{"formula": "ordered Hf0.25Ti0.75O2", "sg": "No. 71", "case": "+1.6% uniaxial strain along [100], other dimensions held", "xc": "HSE06 hybrid DFT", "mean distance to the nearest neighbour [Å]": 1.968, "shortest distance from O to its first shell of neighbours [Å]": 1.943, "longest distance from O to its first shell of neighbours [Å]": 2.079}
{"formula": "β-WO3", "sg": "No. 60", "case": "-2% biaxial strain in the (001) plane", "xc": "HSE06 hybrid DFT", "calculated smallest direct gap [eV]": 2.748, "hole mass (harmonic mean over directions) [m_e]": 1.558, "observed": "unstrained WO3 (P21/c): smallest direct gap = 3.5 eV (direct optical gap, photoelectrochemical)"}
{"formula": "Hf2RhNi3Al2", "sg": "No. 156", "xc": "MACE-MPA-0 (machine-learned potential)", "formation energy [eV/atom]": -0.71}
{"formula": "AsS3F", "sg": "No. 7", "case": "on the lattice of PS3F", "xc": "PBEsol+D3(BJ)", "calculated band gap [eV]": 1.50}
{"formula": "ordered GaSb0.5P0.5", "sg": "No. 26", "xc": "GAM", "remark": "doubtful: the gap is so narrow that the bands may be crossed or inverted", "calculated smallest direct gap [eV]": 0.132}
{"formula": "HfCrNi6", "sg": "No. 25", "case": "on the lattice of TaCrNi6", "xc": "HSE06 hybrid DFT", "density of states within about 0.4 eV of the Fermi level [states/eV per atom]": 0.304, "spin polarisation near the Fermi level [%]": -7.35, "largest spin moment on one atom [μB]": 3.211}
{"formula": "Pb2ZnGe2O7", "sg": "No. 113", "case": "at 9 GPa", "xc": "mBJ", "calculated band gap [eV]": 3.39}
{"formula": "C22H12N2O2S", "sg": "No. 2", "case": "at 2 GPa", "xc": "rVV10", "longest distance from O to its first shell of neighbours [Å]": 1.461, "change in volume [%]": -9.462}
{"formula": "V7Rh", "sg": "No. 229", "xc": "HSE06 hybrid DFT", "lowest optical phonon at the zone centre (negative if imaginary) [cm⁻¹]": 145.3}
{"formula": "YCo3Si2", "sg": "No. 74", "xc": "DFT (PBE)", "formation energy [eV/atom]": -0.72}
{"formula": "Ni2Pd2Au3In2", "sg": "No. 1", "case": "P1 order", "xc": "r²SCAN+rVV10", "remark": "doubtful: it includes the strain energy of another functional's geometry", "formation energy [eV/atom]": -0.21}
{"formula": "Pd7Al3", "sg": "No. 12", "case": "-0.8% biaxial strain in the (010) plane", "xc": "r2SCAN meta-GGA", "density of states within about 0.2 eV of the Fermi level [states/eV per atom]": 0.288, "energy relative to the unstrained cell [meV/atom]": 1.279, "mean in-plane stress, positive in tension [GPa]": -1.695}
{"formula": "LiGaMn2O6", "sg": "R3", "case": "spins ferromagnetic", "xc": "PBEsol+SOC", "calculated band gap [eV]": 0.84}
{"formula": "CFN", "sg": "P4/nmm", "xc": "DFT-LDA", "formation energy [eV/atom]": -0.10}
{"formula": "Pb2CdBr6", "sg": "No. 162", "case": "-0.5% uniaxial strain along [11-20]", "xc": "DSH", "calculated smallest direct gap [eV]": 4.380}
{"formula": "RuCo3Pt2Ni2", "sg": "No. 115", "case": "at 4 GPa", "xc": "MACE-MPA-0 (machine-learned potential)", "volume [Å³/atom]": 12.5}